Task: estimate the PBEsol ΔSCF on r2SCAN+rVV10 geometries result for an O atom (bonded to C and Al, and to Si of the surface) of intact adsorbed AlMe2(OiPr) on a-SiO2 with CH3 bonded to surface Si at 4.1 groups/nm² (0.69 nm⁻² coverage) (remark: its lab check passed, but had no case like this; one small patch, and a learned potential made the glass).
Answer: O 1s XPS binding energy referred to the vacuum level of the surface before adsorption and calibrated to a single measured peak 537.96 eV and O 1s chemical shift referenced to the substrate's own O 1s line 0.66 eV